DFT results

Calculations on rhombohedral InGa3PAs3 (R3m, #160) ([1-100] axis strained uniaxially by +2%) with r2SCANh yield a theoretical band gap of 0.9 eV.
Calculations on rhombohedral Bi3AsSe3Te3 (R3m, #160) with HSE06+D3(BJ) yield a theoretical band gap of 0.8 eV.
Calculations on BaMg2SbBi (Cm) with B1WC yield a theoretical band gap of 1.4 eV.
With evGW@r2SCAN, we obtain for tetragonal TiSi3C4 (P-4m2, #115) a theoretical band gap of 1.8 eV.
With r²SCAN, we obtain for orthorhombic Al3PSb2 (Pmm2, #25) a theoretical band gap of 0.8 eV.
With r2SCAN+D3(BJ), we obtain for ZrSn2S5Se (P3m1) (-1.6% biaxial strain in the (0001) plane) a theoretical band gap of 0.7 eV.
Calculations on rhombohedral Ag2CaGeCl6 (R3, #146) with DD-RSH-CAM yield a theoretical band gap of 5.7 eV.
With HSE06, we obtain for orthorhombic YAgSSe (Cmm2, #35) (ε = +2.25% along [010], all other strain components zero) a theoretical band gap of 1.9 eV.